Computed values

According to LAK, a neutral Mg-on-Ag antisite in Ca3Mg2Ag (P4/mmm) (24-atom cell) has a mean density of states in a window of roughly ±0.4 eV centred on E_F of 0.724 states/eV per atom.
At the MVS level, a (100)-oriented surface of AlGa2P2Sb (Imm2, no. 44) (film 8.0 angstroms in thickness) shows a CBM depth below vacuum of 4.1 eV.
According to GGA-PBEsol, Ca2Bi2Te3SeBr2 (Cm) has a cell volume per atom of 34 Å^3/atom.
According to TPSS, Cd substituting for Ga in Mg5GaSn (P4/mmm) (1 in 8) (remark: doubtful) has a mean density of states in a window of roughly ±0.4 eV centred on E_F of 0.289 states/eV per atom.
At the vdW-DF-C09 level, a (010)-oriented surface of NiCs2Po2 (Immm, no. 71) (film 4.2 angstroms in thickness) (remark: doubtful: it includes the strain energy of another functional's geometry) shows a surface energy per unit area of 0.5 J m-2.
According to PET-OMat-S (machine-learned potential), a cadmium-on-zinc substitution (Cd_Zn) in Zn2AuMg3 (P4/mmm, no. 123) (substitution level 1/8) has a substitution energy E_sub of 0.0 eV.
According to r²SCAN, NiCo3Pt4Mn (Imm2, no. 44) has an average distance from Co to its 12 nearest neighbors of 2.633 Å.
At the PET-OMAD-S (machine-learned potential) level, GaAl2In5Ba2 (P-4m2, no. 115) shows a shear modulus (VRH average) of 7.47 GPa, a Hill Young's modulus E_H of 21.18 GPa, an elastic stiffness c11 of 55.89 GPa, an elastic stiffness c12 of 33.93 GPa, an elastic stiffness c13 of 33.32 GPa and an elastic stiffness c33 of 73.61 GPa.
According to r2SCAN+rVV10, A15 V3Sn (Pm-3n) has a mean density of states in a window of roughly ±0.4 eV centred on E_F of 1.251 states/eV per atom.
At the GAM level, Pt3YP (Pm, no. 6) shows a mean density of states in a window of roughly ±0.4 eV centred on E_F of 0.512 states/eV per atom.
According to r²SCAN, a neutral vacant yttrium site (Va_Y) (8-fold site) in Y2Mg3 (P4/mmm, no. 123) (40-atom host supercell) has a mean outward relaxation of the nearest neighbours around the defect of -0.214 Å and a displacement d_max of the most displaced host atom of 0.248 Å.
According to PET-OMat-S (machine-learned potential), a (010)-oriented surface of Zn3Mg3S5Se (Cm, no. 8) (film 11.8 angstroms in thickness) has a surface energy per unit area of 0.5 J m-2.